r²SCAN+D4 gives Rb$_6$Au$_4$BrCl [No. 139] (remark: doubtful: it includes the strain energy of another functional's geometry) a ΔH$_f$ of -0.88 eV/atom.

DFT (PBEsol) gives Zr$_2$Zn$_3$Si [No. 25] a ΔH$_f$ of -0.47 eV/atom.